Simulation summary

When SnHfO4 (space group Cmmm) is calculated with derived from AMSET without the carriers' screening of phonons (r2SCAN's bands fitted to HSE06's, with spin-orbit coupling), and from the phonons' Boltzmann equation (r2SCAN), the peak figure of merit with electrons at 600 K for the lattice scaled from 300 K is 0.0068.
When YKTe2 (space group R-3m) is calculated with derived from AMSET without the carriers' screening of phonons (r2SCAN's bands fitted to HSE06's, with spin-orbit coupling), and from the phonons' Boltzmann equation (r2SCAN+rVV10), the peak figure of merit with electrons at 600 K for the lattice scaled from 300 K is 0.304.
When Th2N2S (space group P-3m1) is calculated with derived from AMSET without the carriers' screening of phonons (r2SCAN's bands fitted to HSE06's, with spin-orbit coupling), and from the phonons' Boltzmann equation (r2SCAN+rVV10), the peak figure of merit with electrons at 600 K for the lattice scaled from 300 K is 0.0362.
When LiGaSe2 (space group Pna21) is calculated with derived from AMSET without the carriers' screening of phonons (r2SCAN's bands fitted to HSE06's, with spin-orbit coupling), and from the phonons' Boltzmann equation (r2SCAN), the peak figure of merit with electrons at 600 K for the lattice scaled from 300 K is 0.0475.